Task: estimate the one-shot HSE06 on r²SCAN+rVV10 orbitals and geometries result for a free-standing wurtzite (P6_3mc) GaN(10$\bar{1}$0) slab with 6 cation layers (2×1, bare, 1 In for Ga per cell (33 Å²), dopants in the cation layer just beneath the outermost one) (remark: not checked against measurements; the k-mesh can miss a band edge).
Answer: IE (dopant-side face) 6.30 eV, ionization energy I of the face farther from the dopants 6.48 eV, E$_{EA}$ at the dopant-side face 3.62 eV, electron affinity (EA) at the face farther from the dopants 3.80 eV and theoretical band gap E$_g$ (counting any surface states) 2.68 eV

Task: estimate the HSE06 on r²SCAN+rVV10 geometries result for a free-standing HfO$_2$ slab (parent phase: polar orthorhombic Pca21, orientation: (011), cation layers: 8) (polar c axis, bare surfaces) (remark: not checked against measurements; it may have no barrier to the lower form; only metastable; the k-mesh can miss a band edge).
Answer: surface ionization energy at the positive end of the polarization 4.99 eV, ionisation energy at the polarisation's negative face 7.17 eV, electron affinity (EA) on the face with positive polarisation charge 1.54 eV, E$_{ea}$ (negatively polarised face) 3.73 eV and theoretical band gap E$_g$ (counting any surface states) 3.44 eV